Calculated properties

[r²SCAN] Fe2Ir (C2/m, No. 12): μ_Ir = 0.79 μ_B
[HSE] Au3GaSi (Cmcm): theoretical bandgap energy = 0.00 eV
[r2SCAN+rVV10] KTlS3 (Cmc2_1, No. 36): volume = 26.0 Å³ per atom
[r²SCAN] Sc2NiGe3 (Cm, No. 8): average partial charge on scandium by Bader partitioning = 1.50 e, average partial charge on nickel by Bader partitioning = -0.67 e, average partial charge on germanium by Bader partitioning = -0.77 e
[r²SCAN] ordered Cu4Te0.5S2.5 (F-43m, No. 216): shear modulus = 27.4 GPa, Young's modulus E = 74.4 GPa, Poisson coefficient = 0.36, ρ_calc = 5.49 g cm⁻³, B = 88.7 GPa, universal elastic anisotropy (AU) = 0.47
[r²SCAN] Y2PdAg (P4/mmm, No. 123): Y-site Vzz = 0.06 ×10²¹ V/m², ηQ(Y) = 0.00, Pd-site Vzz = -0.74 ×10²¹ V/m², ηQ(Pd) = 0.00, magnitude of the Pd quadrupole coupling constant = 11.9 MHz, maximum palladium nuclear quadrupole resonance (NQR) frequency = 3.56 MHz
[r²SCAN] BiCuPdS3 (P2_12_12_1, No. 19): occupied Pd 4d band center relative to the valence band maximum = -3.16 eV, 3p-projected electron count per S site in the occupied bands = 4.6, occupied S 3p band center relative to the valence band maximum = -3.64 eV
[r²SCAN] WFeB4 (P-6m2, No. 187): volume scaling exponent of the magnetic moment = 4.71, B = 241 GPa